First-principles data

Formula  Space group  Case  Theory  E_ads(H) on an anion [eV]
Na15W4O20 (01-2) surface  P-1, triclinic  on: anion  r²SCAN+U  -2.61
CoCrO4 (112) surface  Cmcm, orthorhombic  on: anion  r²SCAN+U  -0.74
CoVO4 (011) surface  Cmcm, orthorhombic  on: anion, u: Co 1.3  r²SCAN+U with 1.3 eV on Co  -1.53
PbZrO4 (010) surface  P2/c, monoclinic  on: anion  r2SCAN meta-GGA  -1.68
Yb2CrO6 (310) surface  C2/c, monoclinic  on: anion  r2SCAN meta-GGA  -2.36
Mg2MnO4  P4122  (110) surface, on: anion  r2SCAN meta-GGA  -0.76
KNaUSiO6 (101) surface  P42/m, tetragonal  on: anion  r2SCAN meta-GGA  -1.72
Zr2MoO6 (01-1) surface  P-1, triclinic  -  r²SCAN+U  -0.86
Sr3CrO5 (101) surface  P4/ncc, tetragonal  on: anion  r²SCAN+U  -1.08
La2NiO4  P42/ncm  (100) surface, on: anion  r²SCAN+U  -0.05
MoO3 (100) surface  P213, cubic  on: anion  r2SCAN meta-GGA  -0.57
Cs8Mo3AsO16  P-1  (10-1) surface  r²SCAN+U  -1.57
Ag6SiO4(SO4)  I41/amd, tetragonal  (101) slab  r2SCAN meta-GGA  -0.48
AgV2O6  P-1  (101) surface, on: anion  r²SCAN+U  -1.83
LiCoP2O7  P21  (001) surface, on: anion, u: Co 1  r²SCAN+U with 1 eV on Co  -2.31
Mg5Cr7O16 (110) surface  C2221, orthorhombic  on: anion, u: Cr 3  r²SCAN+U with 3 eV on Cr  -2.31
ZnNiWO6 (110) surface  P42nm, tetragonal  on: anion  r²SCAN+U  -2.63
Y2MoO6 (013) surface  P2/c, monoclinic  on: anion  r²SCAN+U  -1.96
CCTO (CaCu3Ti4O12)  -  (100) slab, on: anion  r2SCAN meta-GGA  -0.70
V2O5 (111) surface  P42/mbc, tetragonal  on: anion, u: V 0  r²SCAN+U with 0 eV on V  -1.05
Pb2ZrO6 (010) surface  Pbcn, orthorhombic  on: anion  r2SCAN meta-GGA  -1.54
LaCdB5O10 (10-2) surface  P21/c, monoclinic  -  r2SCAN meta-GGA  0.64
CuAl3Si2O10 (001) surface  Pca21, orthorhombic  on: anion  r2SCAN meta-GGA  -2.03
CoGe2O6  P42/mnm  (110) surface, on: anion  r2SCAN meta-GGA  -2.45